HoFe4Ge2 (P42/mnm): calculated and measured properties

Lattice constant c
- experiment: 3.852 Å (ZrFe4Si2 type)
- calculated, DFT-PBE: 3.804 Å

Lattice constant a
- experiment: 7.255 Å (ZrFe4Si2 type)
- calculated, DFT-PBE: 7.203 Å